First-principles data

crystal, system, theory, remark, result
amorphous oxide with a metal composition of In:Ga:Zn = 1:3:2, "O atom (bonded to 1 In, 1 Ga and 1 Zn; 2.55 Å from the defect) at interstitial H (charge -1; as a hydroxyl; nearest metals Zn at 2.4 Å, Zn at 2.4 Å, Zn at 2.4 Å, Ga at 2.6 Å and In at 2.7 Å)", LAK on r²SCAN geometries, "such values missed their lab check; a learned potential made the glass; metals trap two of the electrons, and in HSE06 such forms are almost never as stable as charge +1; includes a lasting rearrangement of the glass", NQCC C_Q for ¹⁷O 4.94 MHz
TiO2 in non-crystalline form, "one N2 molecule, at one cell's bottleneck, in a ring of 7 Ti and 7 O atoms, centred 1.51 Å from the nearest atom of the undisturbed glass, closest contact N to Ti 2.21 Å", transition-state theory on r²SCAN+rVV10, not checked against measurements; a learned potential made the glass; bonds of the glass change; a lower path may be missing; uncertain by an order of magnitude or more; a real film may be far more permeable, "log₁₀ gas permeability in mol·m/(m²·s·Pa), that cell, dilute limit, 25 °C -79.0; log₁₀ gas permeability in mol·m/(m²·s·Pa), that cell, dilute limit, 200 °C -55.6; log₁₀ gas permeability in mol·m/(m²·s·Pa), that cell, dilute limit, 400 °C -43.7"